Simulation summary

At the DFT-r2SCAN level, AgSbSn2 (P4/mmm) shows a computed energy gap of 0.0 eV.